Task: estimate the HSEsol result for Al2W3O12 (Pbcn).
Answer: formation enthalpy -2.46 eV/atom